DFT results

Crystal & Symmetry & System & Theory & Remark & Result \\
\hline
PuAl3 & Pm-3m & - & LDA (VWN) & not the ground state; doubtful & density of states within about 0.2 eV of the Fermi level 1.974 states/eV per atom; spin polarisation near the Fermi level 72.18 %; largest spin moment on one atom 4.658 μB \\
TiCo4Al3 & P4/mmm & -1.2% biaxial strain in the (110) plane & PBEsol & - & density of states within about 0.2 eV of the Fermi level 0.614 states/eV per atom; energy relative to the unstrained cell 4.359 meV/atom; mean in-plane stress, positive in tension -4.704 GPa \\
orthorhombic Mn$_{3}$Fe$_{2}$Ni$_{2}$ & No. 44 & at 10 gigapascals & HSE06 & - & density of states within about 0.2 eV of the Fermi level 0.260 states/eV per atom; spin polarisation near the Fermi level -25.66 %; largest spin moment on one atom 3.653 μB \\
tetragonal Ti$_{3}$Cu$_{5}$Al$_{2}$ & No. 123 & - & PBEsol & doubtful & density of states within about 0.2 eV of the Fermi level 0.954 states/eV per atom \\
tetragonal WV$_{4}$ & No. 87 & - & MVS & - & density of states within about 0.2 eV of the Fermi level 1.255 states/eV per atom \\
orthorhombic Mg$_{3}$YTe$_{4}$ & No. 65 & - & WC & - & density of states within about 0.2 eV of the Fermi level 0.369 states/eV per atom \\
orthorhombic MoP$_{2}$ & No. 36 & -0.75% [100] uniaxial strain & r²SCAN+D3(BJ) & - & density of states within about 0.2 eV of the Fermi level 0.150 states/eV per atom; energy relative to the unstrained cell 0.697 meV/atom; uniaxial stress, positive in tension -2.149 GPa \\
tetragonal MoRh$_{2}$ & No. 139 & - & AM05 & - & density of states within about 0.2 eV of the Fermi level 0.811 states/eV per atom; mean Fermi velocity 5.334 10⁵ m/s \\